{"compound": "lithium indium vanadium chloride LiIn2VCl5", "space_group": "Cmc2_1, no. 36", "method": "r2SCAN+U+rVV10", "ΔHf [eV/atom]": -1.4}
{"compound": "HgIn4I2Cl2", "space_group": "C2/m", "method": "r2SCAN+rVV10", "ΔHf [eV/atom]": -0.6}
{"compound": "calcium copper oxide CaCuO2", "space_group": "P2_1/m, no. 11", "method": "r2SCAN+U", "ΔHf [eV/atom]": -2.0}
{"compound": "Fr4RhO4", "space_group": "C2/m", "method": "r2SCAN+rVV10", "ΔHf [eV/atom]": -1.3}